DFT results

Task: estimate the GGA-PBEsol result for the band of the bend of SiH bonded to three Si (4 modes per cell) at the reacting site before the step Si-H* + HfI4 → Si-HfI3* + HI on H–Si(100)(2×1) with one Si–H bond per dimer atom (1.2 nm² per periodic cell) (remark: not checked against measurements).
Answer: IR intensity per cell from the dynamic dipole normal to the surface 0.3 km/mol

Q: What does r2SCAN+rVV10 give for the band of the O-C stretch of CH3 bonded to O (mixed with the bend of OH bonded to Si; skeletal bend at Si bonded to C and three O; 2 modes per cell) at the reacting site after the step O-H* + Si(nPr)(OMe)3 → O-Si(nPr)(OMe)2* + MeOH on a-SiO₂ (4.1 OH/nm²) (1.5 nm² per periodic cell) (remark: not checked against measurements; one small patch, and a learned potential made the glass; the product may have lower forms)?
A: The IR intensity per cell from the dynamic dipole normal to the surface is 77 km/mol.